{"compound": "monoclinic MnCl₃", "space_group": "C2/c", "method": "DFT-HSE06", "Eg^HSE06 [eV]": 0.76}
{"compound": "tetragonal MnCrO₄", "space_group": "P4̄2₁m", "method": "r2SCAN+U", "density ρ [g/cm³]": 5.06, "DOS at the Fermi level [per eV per atom]": 0.042}
{"compound": "Y3FeCrN5", "space_group": "Imm2", "method": "DFT-r2SCAN", "density ρ [g/cm³]": 5.94, "energy relative to competing phases [meV atom⁻¹]": 99, "atomisation energy per atom [eV atom⁻¹]": 5.72, "DOS at the Fermi level [per eV per atom]": 0.13}
{"compound": "triclinic Fe₃GaS₆", "space_group": "P1", "method": "r2SCAN+rVV10", "calculated bandgap [eV]": 0.85}
{"compound": "monoclinic K₂TlBiCl₆", "space_group": "Pc", "method": "DFT-HSE06", "calculated minimum vertical gap between the valence and conduction bands [eV]": 4.96}
{"compound": "trigonal VSCl", "space_group": "P3̄m1", "method": "r2SCAN+rVV10", "density ρ [g/cm³]": 3.27, "energy relative to competing phases [meV atom⁻¹]": 68, "atomisation energy per atom [eV atom⁻¹]": 4.49}
{"compound": "hexagonal Co₃ZnSn₂", "space_group": "P6/mmm", "method": "DFT-r2SCAN", "volume per atom [Å³/atom]": 16.5}
{"compound": "KBaYCl6", "space_group": "P-31c", "method": "DFT-PBE", "volume per atom [Å³/atom]": 34.8}